Task: estimate the r²SCAN result for InSb (F-43m) at a substitutional Tl doping level of 4.5×10²⁰ cm⁻³ (In-site dopant fraction x = 3.12%) (periodic dopant array, charge state q = 0, cell fixed to the undoped r2SCAN+rVV10 lattice, no SOC) (remark: not checked against measurements).
Answer: zone-folding-corrected conduction-band group velocity relative to the undoped band's, at the Fermi level that one electron per dopant would give 1, spectral weight of the unfolded conduction band at the level corresponding to one electron per dopant 97 %, Tl contribution to the conduction band at the energy reached by filling it with one electron per dopant 4.4 % and projected weight of the undoped conduction band on the atom to be replaced, at the level one electron per dopant would reach 1.7 %

Q: What does GGA-PBEsol give for Ni-site W at the (101) twin boundary in NiSi (MnP structure type) (A = 1.01 nm² per solute) (remark: not checked against measurements)?
A: The E_seg,min (from a substitutional site in bulk NiSi, negative if bound) is -0.29 eV.

Task: estimate the RPBE on r2SCAN geometries result for an extra In atom in amorphous WSi2 (relaxed from the largest voids, mean over sites) (remark: the same calculation in r2SCAN missed its lab check; a learned potential made the glass; single hops understate the barrier to diffusion).
Answer: smallest single-jump activation barrier 1.00 eV and solution energy at the transition state of the lowest-barrier hop (bulk In reference) 2.37 eV

Q: What does r2SCAN+rVV10 give for the etch step *SbH2 + *SbH → *Sb + SbH3(g) (SbH3 forming from SbH2 and a neighbouring SbH; once the site has reacted with 3 HCl) on clean GaSb(110) surface (1.58 nm² slab model) (remark: not checked against measurements; a better way to the gas may need less; a higher saddle may lie on the way; includes a rearrangement after desorption; other bonds change too; the initial surface may have a lower form; the path doesn't form the gaseous product)?
A: The largest forward energy span between any two states of the reaction profile, including desorption is 1.76 eV.

Q: What does r2SCAN ΔSCF give for an O atom (of a hydroxyl; neighbours Zn at 2.00 Å (which has 4 O), Zn at 2.03 Å (4 O), Zn at 2.13 Å (4 O); H at 0.970 Å; 0.97 Å from the defect) at interstitial H (charge -1; as a hydroxyl; nearest metals Zn at 2.3 Å, In at 2.4 Å, Zn at 2.5 Å, Zn at 2.6 Å and In at 3.1 Å) in amorphous In-Zn-O with In:Zn = 1:2 (remark: a learned potential made the glass; it may ionize in a larger cell; metals trap two of the electrons, and in HSE06 such forms are almost never as stable as charge +1; includes a lasting rearrangement of the glass; without the cell's charged background, about 0.2 eV higher per unit of positive charge)?
A: The ΔBE(O 1s) relative to the O mean in the defect-free film is 2.05 eV.

Task: estimate the binary-encounter-Bethe (BEB) theory on G0W0 levels//ωB97X-D3(BJ) result for gaseous SbMe2 (name: dimethylantimony) (remark: this method missed its lab check).
Answer: maximum total EI cross section 11.9 Å²

Task: estimate the r2SCAN ΔSCF result for a Ga atom (with a share of the trapped electrons; neighbours O at 1.86, 1.87 and 1.92 Å; nearest metal Ga at 2.43 Å; 2.77 Å from the defect) at an O vacancy (charge 0; the missing O was bonded to 3 Ga; nearest metals Ga at 1.4 Å, Ga at 2.2 Å, Ga at 2.8 Å, Zn at 3.3 Å and Ga at 3.3 Å) in amorphous Ga-Zn-O with Ga:Zn = 2:1 (remark: not checked against measurements; a learned potential made the glass).
Answer: ΔBE(Ga 2p) relative to the Ga mean in the defect-free film -0.67 eV

Q: What does r2SCAN on r2SCAN+rVV10 geometries give for one NO molecule in amorphous TiSi2O6 (at one cell's lowest site, centred 2.93 Å from the nearest atom of the undisturbed glass, closest contact N to Ti 2.46 Å) (remark: not checked against measurements; a learned potential made the glass; the search can miss sites where the gas takes an electron or reacts)?
A: The insertion energy (from the gas phase, negative when bound) is -0.34 eV.